Formula	Space group	System	Theory	Result
(100)-oriented RuCo₂Ni₃Al₆ surface	P2/m, no. 10	film 12.1 angstroms in thickness	BLYP	N(E) within ~0.2 eV of EF 0.510 states/eV per atom; DOS spin polarization near EF 0.89 %; maximum local spin moment 0.133 μB
PtSSe	P-3m1, no. 164	-	LDA	N(E) within ~0.2 eV of EF 0.101 states/eV per atom